DFT results

When a (1 1 0) slab of Mg₂Sc₂MnS₆ [C2/m, monoclinic] (5.2 Å slab) is calculated with PBEsol, the surface energy is 0.9 J/m2.
We ran PBEsol on a (112̄0) slab of Hf₆CN₂ [P3̄1m, trigonal] (11.1 Å slab) and found that its surface energy is 2.7 J/m2.